Relaxed structures from a DFT study of an ordered monolayer of the alcohol C12H26O (R-OH → RO* + H*, R = dodecyl, H* on a surface anion) on bare tetragonal SrTiO3(001), TiO2-ended

They can include metastable forms, forms that only their symmetry keeps from distorting, and reference structures, such as a clean host or a free molecule. Many lattices were held, and may come from another functional. Learned potentials proposed many of the starting structures, and made any amorphous part.

A slab (36 C, 78 H, 35 O, 8 Sr and 12 Ti atoms), relaxed in rev-vdW-DF2 with the first 20 atoms held:
169
Lattice="5.5023 0 0 0 11.0046 0 0 0 42" pbc="T T F"
O 1.368 1.44 1.019
O 4.113 1.425 1.011
O 1.376 4.192 1.007
O 4.133 4.176 1
O 1.368 6.943 1.019
O 4.113 6.927 1.011
O 1.376 9.694 1.007
O 4.133 9.678 1
Ti 2.747 2.672 1.094
Ti 5.495 5.42 1.092
Ti 2.747 8.175 1.094
Ti 5.495 10.922 1.092
Sr 5.501 2.709 2.84
Sr 2.739 5.46 2.839
Sr 5.501 8.211 2.84
Sr 2.739 10.963 2.839
O 5.492 0.015 2.94
O 2.755 2.787 2.94
O 5.492 5.518 2.94
O 2.755 8.289 2.94
O 1.47 1.3 4.845
O 4.221 1.483 4.849
Ti 2.726 2.716 4.869
O 1.464 6.8 4.856
O 4.221 6.969 4.862
Ti 5.468 10.993 4.931
O 1.322 4.041 4.961
O 4.043 4.194 4.989
Ti 5.466 5.501 4.981
Ti 2.72 8.199 4.966
O 1.291 9.582 4.992
O 4.064 9.734 4.978
Sr 5.464 2.825 6.795
Sr 2.688 10.917 6.815
O 0.003 0.258 6.942
O 2.76 2.522 6.915
O 0.024 5.568 6.866
Sr 2.711 5.554 6.907
O 2.775 8.149 6.853
Sr 5.45 8.163 6.897
O 1.308 9.544 8.53
O 4.08 4.175 8.624
Ti 2.77 2.881 8.704
O 4.027 9.791 8.717
O 1.31 3.923 8.77
Ti 5.492 10.804 8.809
O 1.428 6.76 8.866
O 4.159 6.967 8.859
Ti 5.444 5.563 9.036
Ti 2.682 8.168 8.956
O 1.879 1.155 9.199
O 4.574 1.608 9.263
H 5.25 2.244 9.584
H 2.449 0.528 9.691
O 5.235 5.195 10.846
O 2.412 8.567 10.808
H 1.208 9.693 10.919
O 0.495 10.423 10.853
H 3.279 4.561 11.073
H 4.525 3.284 11.206
H 2.31 6.571 11.401
C 4.296 4.34 11.467
H 0.274 1.218 11.842
C 2.433 7.58 11.841
C 0.317 0.141 12.086
H 3.671 0.124 12.345
H 3.424 7.61 12.339
H 0.352 7.742 12.316
H 4.474 9.59 12.652
H 1.214 10.983 12.711
C 1.32 7.841 12.843
C 4.565 10.677 12.815
C 4.257 4.444 12.986
H 2.179 3.855 13.113
H 3.313 2.504 13.238
H 1.402 8.884 13.201
H 4.083 5.493 13.279
H 5.237 4.149 13.405
C 3.149 3.553 13.557
H 1.262 5.859 13.702
C 1.346 6.905 14.047
C 4.59 10.953 14.319
H 4.587 1.036 14.527
H 4.754 7.163 14.508
H 2.322 6.988 14.565
H 3.408 9.204 14.743
H 0.037 10.566 14.739
H 2.467 10.697 14.665
C 0.223 7.21 15.038
C 3.422 10.273 15.033
C 3.05 3.614 15.082
H 0.942 3.143 15.228
H 2.001 1.736 15.365
H 2.939 4.669 15.395
H 0.322 8.252 15.396
H 4.005 3.265 15.524
C 1.899 2.796 15.667
H 0.114 5.219 15.87
C 0.189 6.262 16.233
H 3.583 6.489 16.646
C 3.463 10.367 16.556
H 1.151 6.327 16.78
H 1.349 10.01 16.84
H 3.443 0.423 16.873
H 2.342 8.55 16.887
H 4.426 9.96 16.921
C 1.82 2.89 17.192
C 4.542 6.543 17.198
C 2.311 9.607 17.213
H 5.217 2.43 17.377
H 0.771 1.022 17.511
H 1.718 3.953 17.486
H 2.78 2.548 17.627
H 4.62 7.581 17.574
C 0.676 2.084 17.806
H 4.421 4.539 17.998
C 4.498 5.577 18.378
C 2.323 9.662 18.739
H 2.388 5.798 18.795
H 5.458 5.631 18.93
H 1.185 7.846 19.046
H 0.205 9.316 19.004
H 3.281 9.249 19.112
H 2.3 10.717 19.072
C 0.614 2.185 19.331
C 3.348 5.846 19.346
C 1.162 8.901 19.378
H 4.014 1.722 19.517
H 5.072 0.316 19.644
H 0.512 3.248 19.625
H 3.428 6.88 19.733
H 1.578 1.844 19.758
C 4.975 1.376 19.946
H 3.21 3.835 20.128
C 3.303 4.867 20.518
C 1.176 8.956 20.904
H 1.201 5.116 20.961
H 4.27 4.903 21.058
H 5.485 7.178 21.242
H 4.554 8.678 21.186
H 1.184 10.014 21.232
H 2.123 8.519 21.275
C 4.904 1.466 21.471
C 2.168 5.141 21.502
H 2.795 1.03 21.624
C 5.499 8.238 21.559
H 4.813 2.527 21.774
H 3.833 10.616 21.752
H 0.354 1.106 21.909
H 2.268 6.168 21.901
C 3.744 0.667 22.065
H 1.988 3.126 22.252
C 2.119 4.145 22.66
C 0.024 8.314 23.085
H 3.097 4.144 23.179
H 0.022 4.453 23.176
H 4.149 6.66 23.447
H 3.375 8.263 23.428
H 0.133 9.37 23.393
H 0.928 7.795 23.457
C 3.664 0.75 23.588
C 1.01 4.442 23.667
C 4.281 7.716 23.737
H 3.52 1.79 23.923
H 2.829 0.15 23.984
H 4.592 0.379 24.054
H 1.155 5.427 24.14
H 0.974 3.686 24.468
H 4.336 7.756 24.837

A slab (36 C, 78 H, 35 O, 8 Sr and 12 Ti atoms), relaxed in rev-vdW-DF2 with the first 20 atoms held:
169
Lattice="5.5023 0 0 0 11.0046 0 0 0 42" pbc="T T F"
O 1.368 1.44 1.019
O 4.113 1.425 1.011
O 1.376 4.192 1.007
O 4.133 4.176 1
O 1.368 6.943 1.019
O 4.113 6.927 1.011
O 1.376 9.694 1.007
O 4.133 9.678 1
Ti 2.747 2.672 1.094
Ti 5.495 5.42 1.092
Ti 2.747 8.175 1.094
Ti 5.495 10.922 1.092
Sr 5.501 2.709 2.84
Sr 2.739 5.46 2.839
Sr 5.501 8.211 2.84
Sr 2.739 10.963 2.839
O 5.492 0.015 2.94
O 2.755 2.787 2.94
O 5.492 5.518 2.94
O 2.755 8.289 2.94
O 1.308 1.47 4.839
Ti 2.745 2.727 4.845
O 4.048 1.333 4.914
O 1.445 4.192 4.911
O 4.063 6.814 4.93
O 1.293 6.942 4.869
O 1.436 9.706 4.905
O 4.174 4.065 4.968
Ti 0.005 5.504 4.978
Ti 2.731 8.23 4.975
O 4.18 9.581 5.007
Ti 0.003 10.983 4.988
Sr 0.021 2.759 6.736
Sr 2.746 5.557 6.809
Sr 2.715 10.963 6.812
O 0.111 0.129 6.881
O 2.661 2.661 6.904
O 0.08 5.47 6.928
O 2.651 8.157 6.878
Sr 5.472 8.274 6.883
O 3.993 9.778 8.61
Ti 2.916 2.719 8.693
O 1.241 9.487 8.747
O 4.401 1.6 8.804
O 3.846 4.286 8.776
O 4.298 7.02 8.767
O 1.106 3.634 8.996
Ti 5.31 5.57 8.997
O 1.658 6.51 8.957
Ti 2.737 8.4 8.976
Ti 5.416 10.919 9.028
O 1.786 1.072 9.206
H 0.502 3.006 9.455
H 2.163 6.024 9.643
H 2.345 0.424 9.687
O 5.426 5.343 10.828
O 2.822 8.303 10.79
O 5.254 10.891 10.814
H 0.516 3.445 11.451
H 3.113 6.441 11.636
C 0.315 4.463 11.851
C 2.999 7.503 11.934
C 5.208 10.684 12.195
H 1.271 4.818 12.295
H 3.064 10.509 12.28
H 0.907 7.335 12.385
H 3.953 7.787 12.427
H 5.425 9.617 12.392
H 3.823 3.964 12.485
H 0.513 0.276 12.672
H 3.67 1.118 12.741
C 3.863 0.031 12.833
C 4.745 4.385 12.932
C 1.827 7.681 12.894
H 1.705 8.763 13.074
H 4.498 5.415 13.243
H 5.371 2.527 13.887
H 2.127 5.885 14.088
C 5.144 3.575 14.165
C 1.993 6.973 14.239
H 4.1 9.519 14.346
C 3.88 10.604 14.304
H 0.573 3.989 14.598
H 1.737 10.414 14.572
H 5.38 6.845 14.664
H 2.917 7.329 14.737
H 4.727 0.095 14.819
H 3.115 3.165 14.781
H 2.394 0.95 15.139
C 2.598 10.867 15.097
C 4.031 3.616 15.212
C 0.796 7.213 15.162
H 0.651 8.303 15.292
H 3.775 4.676 15.407
H 4.568 1.871 16.396
H 1.084 5.468 16.418
C 4.337 2.943 16.549
C 0.915 6.556 16.538
H 2.899 9.211 16.453
C 2.68 10.296 16.516
H 0.55 10.057 16.835
H 4.293 6.374 16.896
H 2.258 2.646 17.046
H 5.245 3.395 16.995
H 3.545 10.747 17.041
H 1.813 6.948 17.057
H 1.202 0.58 17.442
C 5.183 6.785 17.412
C 1.42 10.502 17.358
C 3.159 3.092 17.512
H 4.999 7.874 17.508
H 2.93 4.17 17.628
H 5.48 5.08 18.716
H 1.75 8.811 18.67
H 3.579 1.397 18.798
C 5.285 6.167 18.807
C 1.534 9.895 18.758
C 3.359 2.478 18.896
H 3.158 5.948 19.141
H 4.913 9.645 19.108
H 1.25 2.223 19.292
H 0.662 6.59 19.332
H 2.408 10.335 19.277
H 4.247 2.929 19.38
C 0.286 10.092 19.619
H 0.067 0.17 19.704
C 4.033 6.387 19.659
H 3.827 7.473 19.734
C 2.132 2.673 19.788
H 1.911 3.756 19.866
H 0.636 8.409 20.936
H 4.354 4.709 20.989
C 0.415 9.492 21.02
H 2.498 1.005 21.119
C 4.138 5.793 21.064
C 2.273 2.087 21.192
H 2.014 5.54 21.398
H 3.797 9.243 21.376
H 0.155 1.823 21.541
H 1.291 9.94 21.529
H 5.008 6.239 21.585
H 3.145 2.545 21.697
C 2.881 6.001 21.911
C 4.673 9.689 21.886
C 1.023 2.289 22.048
H 2.655 7.084 21.971
H 4.454 10.771 21.972
H 0.791 3.371 22.106
H 5.038 8.008 23.193
H 3.239 4.349 23.257
C 2.995 5.426 23.324
C 4.803 9.085 23.285
H 1.385 0.642 23.397
C 1.146 1.72 23.462
H 2.668 8.817 23.642
H 0.858 5.14 23.659
H 4.512 1.446 23.809
H 3.849 5.9 23.843
H 0.167 9.542 23.8
H 2.005 2.193 23.973
C 3.546 9.267 24.135
C 1.724 5.615 24.151
C 5.382 1.917 24.296
H 1.487 6.684 24.277
H 3.325 10.335 24.293
H 5.152 2.988 24.42
H 3.651 8.797 25.125
H 1.822 5.173 25.155
H 5.482 1.476 25.3

A slab (36 C, 78 H, 35 O, 8 Sr and 12 Ti atoms), relaxed in rev-vdW-DF2 with the first 20 atoms held:
169
Lattice="5.5023 0 0 0 11.0046 0 0 0 42" pbc="T T F"
O 1.368 1.44 1.019
O 4.113 1.425 1.011
O 1.376 4.192 1.007
O 4.133 4.176 1
O 1.368 6.943 1.019
O 4.113 6.927 1.011
O 1.376 9.694 1.007
O 4.133 9.678 1
Ti 2.747 2.672 1.094
Ti 5.495 5.42 1.092
Ti 2.747 8.175 1.094
Ti 5.495 10.922 1.092
Sr 5.501 2.709 2.84
Sr 2.739 5.46 2.839
Sr 5.501 8.211 2.84
Sr 2.739 10.963 2.839
O 5.492 0.015 2.94
O 2.755 2.787 2.94
O 5.492 5.518 2.94
O 2.755 8.289 2.94
O 1.303 1.46 4.831
O 4.054 1.323 4.945
Ti 2.726 2.742 4.852
O 1.443 4.187 4.892
O 4.059 6.824 4.943
O 1.301 6.95 4.87
O 1.449 9.709 4.891
O 4.164 4.063 4.981
Ti 0.004 5.507 4.986
Ti 2.738 8.239 4.971
O 4.191 9.577 5.005
Ti 0.01 10.993 4.976
Sr 5.463 2.779 6.801
Sr 2.74 5.561 6.821
Sr 2.741 10.989 6.792
O 0.153 0.067 6.904
O 2.608 2.636 6.883
O 0.097 5.484 6.886
O 2.631 8.201 6.911
Sr 0.019 8.269 6.871
O 3.95 9.795 8.639
Ti 2.704 2.832 8.681
O 3.924 4.227 8.7
O 4.367 6.986 8.742
O 4.292 1.543 8.8
O 1.198 3.829 8.853
Ti 5.338 0.091 8.989
Ti 5.398 5.417 9.013
O 1.697 6.502 9
Ti 2.962 8.268 8.979
O 1.128 9.293 8.994
O 1.701 1.047 9.11
H 2.269 0.45 9.643
H 2.222 5.942 9.613
H 0.721 8.903 9.799
O 5.424 5.244 10.83
O 2.941 8.235 10.798
O 5.204 10.942 10.837
H 3.175 10.761 11.205
H 3.88 1.39 11.477
H 0.255 3.312 11.494
C 4.066 0.297 11.594
H 2.749 6.42 11.76
C 0.192 4.349 11.888
C 2.769 7.508 11.985
H 0.618 7.589 12.171
H 1.183 4.599 12.325
H 3.653 4.115 12.533
H 3.659 7.682 12.625
C 1.508 7.909 12.746
H 1.47 9.012 12.813
C 4.611 4.481 12.955
H 4.473 5.559 13.145
C 4.205 10.957 13.068
H 4.341 9.864 13.164
H 2.06 0.048 13.344
H 5.119 0.426 13.473
C 2.974 0.401 13.859
H 2.912 1.507 13.854
H 1.511 6.192 14.078
C 1.496 7.297 14.149
H 4.998 2.696 14.158
C 4.882 3.788 14.292
H 4.868 7.427 14.521
H 0.337 4.153 14.714
H 2.433 7.577 14.67
H 2.796 3.697 14.853
C 0.311 7.734 15.008
H 0.282 8.84 15.055
C 3.744 4.088 15.274
H 3.612 5.187 15.33
H 3.015 9.795 15.301
C 2.97 10.902 15.301
H 0.83 0.009 15.602
H 3.893 0.236 15.811
C 1.754 0.352 16.107
H 1.703 1.459 16.111
H 0.397 6.064 16.389
C 0.354 7.171 16.428
H 4.009 2.446 16.675
C 3.914 3.549 16.694
H 3.728 7.255 16.806
H 1.293 7.492 16.919
H 1.798 3.575 17.145
H 4.859 3.932 17.127
C 4.666 7.606 17.282
H 4.605 8.713 17.287
H 1.812 9.734 17.539
C 1.766 10.841 17.546
C 2.74 3.954 17.591
H 2.649 5.058 17.586
H 5.134 10.941 17.892
H 2.698 0.173 18.044
C 0.564 0.289 18.375
H 0.508 1.395 18.368
H 4.79 5.993 18.724
C 4.723 7.099 18.721
C 2.839 3.466 19.036
H 2.925 2.362 19.05
H 2.593 7.16 19.096
H 0.154 7.459 19.198
H 0.712 3.507 19.438
H 3.773 3.851 19.491
H 3.447 8.645 19.535
C 3.525 7.54 19.561
H 0.66 9.689 19.826
C 0.605 10.795 19.82
C 1.646 3.896 19.892
H 1.556 5 19.869
H 3.977 10.886 20.185
H 1.541 0.143 20.298
H 4.851 1.353 20.632
C 4.912 0.247 20.655
H 3.671 5.968 21.044
C 3.591 7.072 21.014
C 1.732 3.424 21.344
H 1.828 2.321 21.366
H 1.462 7.13 21.391
H 4.522 7.455 21.477
H 5.108 3.437 21.749
H 2.661 3.819 21.801
C 2.392 7.52 21.849
H 2.309 8.624 21.809
H 5.021 9.674 22.137
C 4.963 10.78 22.108
C 0.534 3.846 22.196
H 0.426 4.947 22.161
H 2.837 10.846 22.491
H 0.395 0.139 22.579
C 3.766 0.244 22.938
H 3.685 1.344 22.865
H 2.544 5.969 23.346
C 2.463 7.071 23.309
H 0.762 2.294 23.685
C 0.633 3.393 23.654
H 0.32 7.136 23.708
H 3.393 7.459 23.764
H 3.995 3.348 24.081
H 1.548 3.819 24.106
C 1.26 7.531 24.131
H 1.182 8.631 24.138
C 3.852 10.835 24.406
C 4.918 3.793 24.488
H 4.784 4.888 24.491
H 3.912 9.739 24.507
H 4.75 0.257 24.884
H 2.975 0.174 24.977
H 1.325 7.191 25.176
H 5.014 3.463 25.534

A slab (12 C, 26 H, 17 O, 4 Sr and 6 Ti atoms), relaxed in rev-vdW-DF2 with the first 10 atoms held:
65
Lattice="5.5023 0 0 0 5.5023 0 0 0 42" pbc="T T F"
O 1.368 1.44 1.019
O 4.113 1.425 1.011
O 1.376 4.192 1.007
O 4.133 4.176 1
Ti 2.747 2.672 1.094
Ti 5.495 5.42 1.092
Sr 5.501 2.709 2.84
Sr 2.739 5.46 2.839
O 5.492 0.015 2.94
O 2.755 2.787 2.94
O 1.465 1.291 4.825
O 4.231 1.487 4.931
O 1.278 4.061 4.905
Ti 0.007 5.467 4.873
Ti 2.737 2.691 5.003
O 4.049 4.243 5.021
O 0.141 0.147 6.89
Sr 0.006 2.726 6.853
O 2.607 2.682 6.892
Sr 2.759 5.467 6.89
O 4.208 4.079 8.605
Ti 5.495 5.414 8.702
O 3.958 1.291 8.804
O 1.426 4.316 8.857
Ti 2.88 2.763 9.045
O 1.069 1.62 9.182
H 0.472 2.231 9.666
O 2.964 3.029 10.842
H 3.925 0.142 10.996
H 1.807 4.58 11.559
C 2.74 4.031 11.808
C 3.901 5.021 11.91
H 4.847 4.449 11.971
H 4.977 2.07 12.446
H 2.588 3.536 12.788
C 3.756 0.423 13.135
H 2.813 0.997 13.05
C 4.918 1.397 13.324
H 0.371 0.835 13.351
H 0.479 3.909 13.973
H 3.66 5.296 14.042
C 4.783 2.221 14.607
H 3.821 2.77 14.589
H 1.383 2.667 14.849
C 0.419 3.214 14.833
H 1.478 0.199 15.484
H 4.72 1.534 15.474
C 0.275 4.02 16.124
H 4.814 4.567 16.107
C 1.415 5.013 16.349
H 2.378 4.464 16.369
H 2.496 1.993 16.99
H 0.215 3.327 16.985
C 1.273 0.326 17.635
H 0.316 0.883 17.61
H 3.38 0.751 17.885
C 2.423 1.309 17.858
H 3.547 3.797 18.507
H 1.203 5.142 18.501
C 2.287 2.13 19.14
H 1.335 2.694 19.11
H 4.405 2.553 19.444
C 3.45 3.098 19.355
H 2.207 1.444 20.004
H 3.321 3.697 20.27

A slab (12 C, 26 H, 17 O, 4 Sr and 6 Ti atoms), relaxed in rev-vdW-DF2 with the first 10 atoms held:
65
Lattice="5.5023 0 0 0 5.5023 0 0 0 42" pbc="T T F"
O 1.368 1.44 1.019
O 4.113 1.425 1.011
O 1.376 4.192 1.007
O 4.133 4.176 1
Ti 2.747 2.672 1.094
Ti 5.495 5.42 1.092
Sr 5.501 2.709 2.84
Sr 2.739 5.46 2.839
O 5.492 0.015 2.94
O 2.755 2.787 2.94
O 1.243 4.007 4.84
Ti 0.035 0.012 4.871
O 1.462 1.253 4.871
O 4.216 1.44 5.023
Ti 2.746 2.786 5.014
O 4.03 4.214 4.972
Sr 2.796 0.06 6.885
Sr 0.005 2.795 6.86
O 2.589 2.786 6.888
O 0.171 5.409 6.902
Ti 0.031 0.083 8.717
O 4.224 1.413 8.704
O 3.987 4.186 8.712
O 1.455 1.181 8.902
Ti 2.909 2.735 9.075
O 1.082 3.877 9.192
H 0.477 3.245 9.638
O 2.981 2.796 10.892
H 3.894 5.421 11.071
H 1.846 4.27 11.78
C 2.818 3.75 11.921
H 4.913 4.252 11.971
C 3.942 4.784 11.974
H 5.011 1.83 12.51
H 2.766 3.208 12.885
C 3.831 0.16 13.221
H 2.876 0.718 13.186
H 0.444 0.6 13.375
C 4.985 1.15 13.384
H 0.552 3.654 14.019
H 3.781 5.017 14.12
C 4.879 1.96 14.678
H 3.911 2.5 14.694
H 1.48 2.421 14.882
C 0.512 2.962 14.881
H 4.847 1.265 15.539
H 1.583 5.449 15.517
C 0.384 3.77 16.173
H 4.923 4.316 16.167
H 2.489 4.215 16.399
C 1.526 4.764 16.385
H 2.617 1.746 17.019
H 0.334 3.078 17.035
H 0.438 0.64 17.647
C 1.394 0.081 17.669
H 3.503 0.5 17.907
C 2.547 1.06 17.886
H 3.684 3.543 18.539
H 1.325 4.899 18.537
H 1.469 2.447 19.144
C 2.418 1.88 19.171
C 3.585 2.843 19.386
H 4.538 2.294 19.473
H 2.338 1.193 20.033
H 3.458 3.441 20.302

A slab (12 C, 26 H, 17 O, 4 Sr and 6 Ti atoms), relaxed in rev-vdW-DF2 with the first 10 atoms held:
65
Lattice="5.5023 0 0 0 5.5023 0 0 0 42" pbc="T T F"
O 1.368 1.44 1.019
O 4.113 1.425 1.011
O 1.376 4.192 1.007
O 4.133 4.176 1
Ti 2.747 2.672 1.094
Ti 5.495 5.42 1.092
Sr 5.501 2.709 2.84
Sr 2.739 5.46 2.839
O 5.492 0.015 2.94
O 2.755 2.787 2.94
O 1.319 1.446 4.824
O 4.073 1.358 4.912
Ti 2.749 2.695 4.87
O 1.419 4.179 4.925
O 4.147 4.095 5.036
Ti 0.027 5.47 5.011
O 0.088 0.128 6.891
O 2.594 2.624 6.89
Sr 0.018 2.719 6.852
Sr 2.789 5.46 6.88
O 4.18 4.038 8.641
Ti 2.837 2.746 8.698
O 3.951 1.322 8.809
O 1.473 4.285 8.817
Ti 5.497 5.362 9.062
O 1.139 1.667 9.215
H 0.529 2.285 9.673
O 5.2 5.201 10.847
H 2.654 0.748 11.083
H 3.611 4.019 11.417
C 4.186 4.905 11.779
C 3.234 0.573 12.005
H 3.842 1.479 12.193
H 0.72 1.684 12.547
H 4.667 4.611 12.733
H 1.678 4.933 12.984
C 2.286 0.335 13.18
C 1.355 1.521 13.44
H 1.961 2.442 13.561
H 2.875 0.127 14.095
H 4.381 2.665 14.076
H 5.38 0.409 14.568
C 0.477 1.335 14.678
C 5.041 2.511 14.952
H 0.136 3.44 15.05
H 1.124 1.171 15.561
H 2.567 3.631 15.589
H 3.595 1.391 16.109
C 4.182 2.327 16.203
C 3.23 3.494 16.466
H 3.816 4.431 16.551
H 4.841 2.185 17.081
H 0.764 4.624 17.105
H 1.788 2.381 17.632
C 2.375 3.316 17.721
C 1.426 4.485 17.982
H 2.012 5.421 18.071
H 4.452 0.138 18.633
H 3.036 3.177 18.599
H 5.485 3.376 19.146
C 0.57 4.308 19.237
C 5.13 5.486 19.489
H 0.195 0.918 19.634
H 1.233 4.167 20.111
H 4.509 5.328 20.385
